First-principles data

Formula  Symmetry  Case  Method  Remark  Result
the transition state for diffusion of O into the Rh(110) surface  -  1.6 O atoms/nm², between its most stable site on the surface and that up to 2.15 Å deep  rev-vdW-DF2  -  O vib. freq. (fixed host, lower of 2 modes ⊥ to path) 403 cm-1; wavenumber ν̃ of the higher of two localised O modes across the path in a static lattice 503 cm-1
hexagonal Ru  P6_3/mmc  shear displacement of 1/3[-12-10] across the (10-10) slip plane  r²SCAN  not checked against measurements  unstable stacking fault energy γ_usf with in-plane relaxation also allowed 1177 mJ/m²; u_max/u_slip on the γ-line, relaxed both normal to the plane and sideways 0.64
fluorite-type PtGa2  Fm-3m  r2SCAN structure  LAK  -  product of bulk resistivity and electron mean free path, ρ₀λ, for constant mean free path 8.17 ×10⁻¹⁶ Ω m²
non-crystalline SiO2 carrying 4.1 Si-CH3 terminations per nm² of surface  -  surface Si atom (bonded to 2 O and C, and to O of the adsorbate; 1.8 Å below the adsorbate-free surface's top heavy atom) beside reacted hexafluoroacetylacetone (enol) (turned into C6H5F6O2 (with CH3 from the slab, on Si)), coverage 0.69 × 10¹⁴ cm⁻²  HSE06 ΔSCF on r2SCAN+rVV10 geometries  its lab check passed, but had no case like this; one small patch, and a learned potential made the glass; other products may be lower  BE(Si 2p3/2) relative to E_vac of the surface prior to adsorption (single-line experimental calibration) 107.54 eV; ΔEB(Si 2p3/2) relative to the substrate line -0.57 eV
aqueous Si–N bond cleavage in SiF3-N(SiH3)2 (Si3N4 cluster model) by H2O with the assistance of HF  -  associative attack at 1 molar etchant, with 3 more water molecules included explicitly  LC-ωPBE-D3(BJ)/SMD//B3LYP-D4  this method missed its lab check; a structure keeps a stray imaginary mode; ωB97M-V's Si-N barriers are far below those from measured etch rates  ΔG‡ at 25 °C (maximum rise in G from the reactants or any prior minimum) 71.7 kJ/mol; log10(k_Eyring/s⁻¹) per bond at 25 °C with 1 mol/L etchant 0.2
beta-N4Si3  -  point defect Ga_Si, overall spin moment 1 μB when the defect charge is 0, 0 μB when it is -1  DD-r2SCAN  -  ΔQ (0/-1) 1.31 amu^½ Å; maximum atomic displacement between charge states 0 and -1 0.10 Å
exchange reaction CuI(g) + SiH2Cl2(g) → CuCl(g) + SiH2ClI(g)  -  -  r2SCAN-D4//ωB97X-D3(BJ)  not checked against measurements  ΔH_rxn at 298 K 58.9 kJ/mol
gaseous PCl2(OH)  -  -  PBE0-D3(BJ)  -  molecular dipole moment 1.17 D; energy of the highest occupied molecular orbital -8.23 eV; calculated ε_LUMO − ε_HOMO 7.10 eV; ZPE 46.8 kJ/mol; standard-state entropy at 298 K 314 J/(mol K); ω of the strongest IR band (harmonic) 493 cm-1
a-In–Ga–Zn–O with cation ratio In:Ga:Zn = 1:3:6  -  Zn atom (bonded to 4 O; 3.52 Å from the defect) at interstitial H (charge -1; as a hydroxyl; nearest metals Zn at 2.4 Å, Ga at 2.4 Å, Zn at 2.6 Å, Ga at 2.9 Å and Zn at 3.2 Å)  r²SCAN  such values missed their lab check; a learned potential made the glass; it may ionize in a larger cell; metals trap two of the electrons, and in HSE06 such forms are almost never as stable as charge +1  zinc-67 quadrupolar coupling C_Q 12.1 MHz; asymmetry parameter of the nuclear quadrupole interaction 0.57
gas-phase dissociation Et2S⁺ → CH3CH2S + C2H5⁺  -  parent molecule: diethyl sulfide  ωB97M-V//ωB97X-D3(BJ)  not checked against measurements  dissociation energy D_0 2.73 eV
pristine AlN(10-10)  -  F atom (bonded to Al of the surface; F-surface Al 1.66 Å) of reacted NF3 (split into N (on N) and 3 × F (on Al)), coverage 1.08 × 10¹⁴ cm⁻²  HSE06 ΔSCF on r2SCAN+rVV10 geometries  not checked against measurements; other products may be lower  F 1s BE shift (reference: F attached to N in NF3 vapor) -6.60 eV
splitting of surface-bound Ta(NH2)Br2 into surface-bound TaBr2 and NH2 on the nitrogen-terminated (10-11) face of the epsilon phase of TaN  -  -  RPBE//rev-vdW-DF2  this method puts whole depositions too far uphill  ΔE of reaction with adsorbates at infinite separation -0.35 eV
amorphous InGaZnO4 of low density (4.75 g/cm³)  -  O atom (bonded to 1 In, 1 Ga and 2 Zn; 3.30 Å from the defect) at interstitial H (charge -1; as H on metal; nearest metals Ga at 1.7 Å, Zn at 1.7 Å, Zn at 3.4 Å, In at 3.6 Å and Zn at 3.6 Å)  HSE06 on r2SCAN geometries  such values missed their lab check; a learned potential made the glass; usually not the lowest form at this charge; the sign means little, as η is near 1  C_Q(¹⁷O) -3.30 MHz
wurtzite GaN  P63mc  vacancy of N next to interstitial H, net spin 0 μB at charge +2 and 1 μB at charge +1  HISS  one charge is never the lowest (negative U); one vibration describes it poorly; from an extrapolated curve; such barriers missed their lab check, and real ones can be far lower  electron capture barrier Eb (classical, CCD, initial charge state q = +2) 0.00 eV; Marcus electron-capture barrier, q = +2 0.01 eV; Marcus barrier height for hole trapping at the defect with charge +1 0.65 eV
amorphous Al2O3 bearing 7.2 OH groups per square nanometer  -  Cl atom (bonded to B; accepting an H bond from O; one of 3 alike) of intact adsorbed BCl3, coverage 0.90 × 10¹⁴ cm⁻²  PBEsol ΔSCF on r2SCAN+rVV10 geometries  not checked against measurements; one small patch, and a learned potential made the glass; the surface is metastable, as it has a lower form; a bond of the surface opens  Cl 2p3/2 BE shift (reference: Cl attached to B in BCl3 vapor) -2.69 eV
BBr adsorbed on Mo(321)  -  -  optB88-vdW//rev-vdW-DF2  the same calculation in rev-vdW-DF2 missed its lab check; some starts fell apart, so it may be short-lived  formation energy E_f with respect to gaseous BH3, HBr and H2 -2.77 eV
wurtzite-type AlN with magnesium substituted on 16.7% and zirconium on 16.7% of the cation sites  -  (0001) film, εxx = εyy = +1%, single SQS cell (Al32Mg8Zr8N48), single ferroelectric domain  r2SCAN+rVV10  not checked against measurements  piezoelectric tensor element e33 2.69 C/m²; piezoelectric tensor element e31 -0.67 C/m²; piezoelectric tensor element e15 -0.23 C/m²; effective piezoelectric stress coefficient e31,f of a clamped film -2.22 C/m²
Mg in place of Al paired with Hf in place of Al at the 180° domain wall on (21-30) in wurtzite AlN  -  an IDB* with a kink every 2½ cells, whose step moves those kinks, charge 0, defect at (0.333, 0.667, 0) and (-0.333, 0.333, -0.5) of the non-polar parent's cell, one defect per 82 Å² of wall  LDA on r2SCAN+rVV10 geometries  not checked against measurements  defect binding energy at the domain wall, where positive values favor binding 0.053 eV; absolute energy difference between the two domains 0.078 eV
Sn_Se defect in a free-standing 1T-SnSe2 monolayer  -  -  HSE06  such values missed their lab check  (1+/0) thermodynamic transition level above the valence band edge 0.80 eV; donor ionization energy (1+/0) 0.73 eV; (+1/0) charge transition level relative to the vacuum level -5.78 eV; acceptor ionization energy (0/1−) 1.78 eV; (0/1−) thermodynamic transition level below the conduction band edge -0.26 eV; (0/-1) charge transition level relative to the vacuum level -4.80 eV
amorphous InZnO_x (In/Zn = 1/1)  -  In atom (bonded to 6 O; 2.50 Å from the defect) at interstitial H (charge +1; as a hydroxyl; nearest metals Zn at 2.4 Å, In at 2.5 Å, Zn at 2.6 Å, In at 2.6 Å and In at 2.7 Å)  r²SCAN  such values missed their lab check, which had only other elements; a learned potential made the glass  quadrupole coupling constant C_Q of ¹¹⁵In 110 MHz; asymmetry parameter of the nuclear quadrupole interaction 0.77
a free-standing (110) film of 6 cation layers cut from tetragonal (P42/nmc) ZrO2  -  indexed on a 3.6 × 3.6 × 5.2 Å cell, at +3% biaxial strain, bare, held to its symmetry  r2SCAN+rVV10  not checked against measurements; keeps its phase only while its symmetry is held  mean cation–anion bond length in cation layer 1 (numbered from the surface, average of the two faces) 2.114 Å; mean cation–anion bond length in cation layer 2 (numbered from the surface, average of the two faces) 2.166 Å; mean cation–anion bond length in cation layer 3 (numbered from the surface, average of the two faces) 2.148 Å
indium-doped TiO2 anatase (2 In in place of titanium and 1 vacant oxygen site in 8 formula units)  -  most stable configuration found, cell and ions fully relaxed, P1 symmetry, ideal anatase axes (a ≤ b), single-domain response at fixed strain, T = 0 K  LDA  the same calculation in r2SCAN+rVV10 missed its lab check; the anatase cell is probably only metastable; the anatase cell is partly reconstructed  mean zero-frequency dielectric permittivity ε(0) 19.1; static dielectric constant along a 15.1; static εr along b 21.9; c-axis static κ 20.1
gaseous IrCp(NH3)  -  name: ammine(cyclopentadienyl)iridium  ωB97X-D3(BJ)  -  Hirshfeld charge q(Ir) -0.12 e; net Hirshfeld charge on the C₅H₅ ligand -0.15 e; ammine ligand charge (Hirshfeld) 0.27 e; integrated spin density on the Ir atom (Hirshfeld partitioning) 1.56; Hirshfeld spin population on the Cp ligand 0.36; sum of Hirshfeld atomic spin populations over the NH3 ligand 0.08
monoclinic Ga2O3  -  point defect Ge_Ga, 4i Wyckoff site, 4 O neighbours, mean distance 1.85 Å, chemical potentials set to the elemental phases  HSE06  not checked against measurements  midgap formation energy -0.01 eV; thermodynamically stable charge state at EF = E_VBM + Eg/2 1 e; formation energy (charge +1, Fermi level at VBM) -2.12 eV